With rev-vdW-DF2, we obtain for N in place of one Si atom in the top plane of the Si-terminated C54-TiSi2(111) surface (axes a < b < c, N relaxes off the site) (remark: the clean surface is partly reconstructed) a height of N above the clean surface's top atoms of -0.83 Å, a displacement of N from the lattice site of 1.06 Å, a distance from N to the nearest Si of 1.81 Å, a distance from N to the nearest Ti of 1.96 Å, a Bader charge of N of -1.74 e and a largest displacement of a host atom of 0.33 Å.